Computed values

Li2ZnSi2Te2Se4 (space group P1, no. 1)
functional: the study of doping limits (r2SCAN, against HSE06's band edges)
p-type Fermi-level pinning energy above the valence-band maximum: 1.10 eV
depth of the n-type pinning level below the bottom of the conduction band: 1.13 eV
doping limit (lesser of n-type and p-type): 1.10 eV

TiSi11N16 (space group Pm)
functional: the study of doping limits (r2SCAN, against HSE06's band edges)
p-type Fermi-level pinning energy above the valence-band maximum: -0.09 eV
depth of the n-type pinning level below the bottom of the conduction band: -0.45 eV